Calculated properties

| Formula | Space group | Case | Theory | Remark | Work function [eV] |
|---|---|---|---|---|---|
| AuSnBi$_2$(100) slab | Pmmn | film 7.8 angstroms in thickness | hybrid DFT (HSE06) | - | 4.31 |
| Ti2WSi2 | - | (101) film, about 11 Å thick (on the ordered crystal's own axes), with Zr for the outermost Ti | DFT (r2SCAN) | - | 3.59 |
| neptunium dodecaboride (NpB$_{12}$) | Fm-3m | (001)-oriented surface, film 11.1 angstroms in thickness | DFT (LDA) | - | 5.32 |
| IrIn2O6 | Pnnm | (001) surface, 17.4 Å film | optB88-vdW | - | 5.19 |
| La$_2$Sb(101) slab | P4/nmm | film 4.1 angstroms in thickness | DFT (r2SCAN) | - | 2.68 |
| Hf$_2$TiRh$_3$(110) slab | P4/mmm | film 8.7 angstroms in thickness | DFT (PBEsol) | - | 4.15 |
| quaternary Heusler TiFeCoSn(110) slab | - | film 4.2 angstroms in thickness | PBEsol+SOC | doubtful | 4.31 |
| Pt2SnBi | P-6m2 | (11-20) surface, 8.5 Å film | hybrid DFT (HSE06) | - | 4.52 |
| La2AsSe | I41/amd | (001) surface, 9.1 Å film | r2SCAN+SOC | - | 2.70 |
| MoVS4 | Cm | sheet, 1 layer | r2SCAN+D3(BJ) | - | 6.12 |
| CaNi4Ge6 | I-42m | (001) surface, 8.7 Å film | r2SCAN+SOC | - | 4.53 |
| YGe(001) slab | I4$_1$/amd | film 21.3 angstroms in thickness | DFT (PBEsol) | - | 2.66 |